compound & symmetry & system & theory & remark & result \\
\hline
TiCu2Ga intermetallic & Fm-3m, cubic & (110)-oriented surface, thickness t = 8.4 Å & WC & doubtful: it includes the strain energy of another functional's geometry & surface energy σ 1.81 J m⁻² \\
Se2TeZn3 & C222, orthorhombic & - & DFT-LDA & - & calculated largest E_g near the Fermi energy 0.861 eV; calculated ε(lowest unoccupied) − ε(highest occupied) 0.861 eV \\
Co7Al intermetallic & Fm-3m, cubic & neutral antisite Al on the Co sublattice (AlCo) (next to 12 Co), supercell of 32 atoms & r2SCAN meta-GGA & doubtful & total magnetic moment per cell 43.71 μ_B \\
Ag2Cu7Al3 & Imm2 & - & HSE06 hybrid DFT & - & density of states N(E) averaged over approximately E_F ± 0.4 eV 0.228 states/eV per atom \\
CaRh2Al2 intermetallic & P4/mbm, tetragonal & - & r2SCAN+rVV10 & - & density of states N(E) averaged over approximately E_F ± 0.2 eV 0.290 states/eV per atom \\
Ca3Pd2Ga3Ge (calcium palladium gallium germanide) & P-62m, hexagonal & (10-10)-oriented surface, thickness t = 12.6 Å & HSE06 hybrid DFT & doubtful: it includes the strain energy of another functional's geometry & surface energy σ 0.92 J m⁻² \\
β-As2Te3 & - & Ag substitutional on As (AgAs), 1 in every 14 substituted & SevenNet-l3i5+D3(BJ) (machine-learned potential) & - & substitution energy E_sub -0.17 eV \\
Sc3Cu4Si4 (scandium copper silicide) & C2/m, monoclinic & neutral Cu vacancy (VCu), supercell of 33 atoms & TM & - & density of states N(E) averaged over approximately E_F ± 0.4 eV 0.316 states/eV per atom \\
KNaMg2P2 (potassium sodium magnesium phosphide) & P4mm, tetragonal & neutral antisite Na on the Mg sublattice (NaMg), relative to the pure elements, supercell of 24 atoms & r2SCAN meta-GGA & - & formation energy 1.91 eV \\
Al2CuMgPd2Y3 & Amm2, orthorhombic & - & PET-MAD-S 1.6 (machine-learned potential) & - & lowest zone-centre optic mode frequency (negative when imaginary) 87.77 cm^-1 \\
AsSZr(100) surface & Immm, orthorhombic & thickness t = 5.4 Å & r2SCAN meta-GGA & doubtful & density of states N(E) averaged over approximately E_F ± 0.2 eV 0.348 states/eV per atom \\
HfGe (hafnium germanide) & Fm-3m, cubic & (001)-oriented surface, thickness t = 10.7 Å & optB88-vdW & - & surface energy σ 1.11 J m⁻² \\
V2Pt3S3Se7 & Cm & - & rVV10 & - & volume per atom 21.1 Å^3/atom \\
Mg2Au9Ag & P4/mmm & Pb substituting for Mg, 1 in 4 & rev-vdW-DF2 & doubtful: it includes the strain energy of another functional's geometry & substitution energy E_sub 2.26 eV \\
CaZr4Zn5 intermetallic & P4/mmm, tetragonal & (110)-oriented surface, thickness t = 9.5 Å & GGA-PBEsol & - & calculated energy gap 0.00 eV \\
Pd5CdP (palladium cadmium phosphide) & P4/mmm, tetragonal & - & r2SCAN+SOC & - & density of states N(E) averaged over approximately E_F ± 0.4 eV 0.374 states/eV per atom \\